Simulation summary

[vdW-DF-cx] InZr3N (Pm-3m): volume = 18.1 A^3/atom
[BLYP] Sr2H3Br (P-3m1) (remark: doubtful): electron band mass = 0.70 m0
[r2SCAN+rVV10] ZrTeS4 (P2/m): volume = 23.8 A^3/atom
[DFT (LDA)] IrRuSc2 (Fm-3m), on the lattice of Sc2RuCo: density of electronic states g(E) within roughly 0.2 eV on either side of the Fermi level = 0.384 states/eV per atom, Fermi velocity averaged over the Fermi surface = 8.236 10⁵ m/s
[MACE-MPA-0 (machine-learned potential)] SnAuIn (I4/mmm): volume = 24.2 A^3/atom
[DFT-r2SCAN] La3As2Se (Immm), on the lattice of La3As2S: density of electronic states g(E) within roughly 0.2 eV on either side of the Fermi level = 0.293 states/eV per atom
[DFT-r2SCAN] CaSrI2Br2 (P-1): electron band mass = 1.30 m0
[DFT-r2SCAN] RbPbIrH6 (P3m1): frequency of the lowest Γ-point optical mode (negative values denote imaginary frequencies) = 58.17 1/cm, orientationally averaged electronic relative permittivity ε_r,∞ = 4.682, zero-frequency electronic refractive index (directional average) = 2.164, birefringence n_∥ − n_⊥ relative to the optic axis = -0.500
[DFT-PBEsol] YInS2 (R-3m): volume = 24.5 A^3/atom
[DFT-HSE06] TaTi4C5 (I4/m) (remark: doubtful: it includes the strain energy of another functional's geometry): E_form = -1.02 eV atom⁻¹
[vdW-DF2] Pd2PtHf (P4/mmm): E_form = -0.87 eV atom⁻¹
[DFT-PBEsol] NbZrSb (I4/mmm): density of electronic states g(E) within roughly 0.2 eV on either side of the Fermi level = 0.570 states/eV per atom, isotropic shear modulus μ (Hill approximation) = 42.24 GPa, polycrystalline Young's modulus (Hill) = 115.0 GPa, elastic stiffness coefficient c11 = 157.4 GPa, elastic stiffness coefficient c12 = 136.2 GPa, elastic stiffness coefficient c13 = 102.7 GPa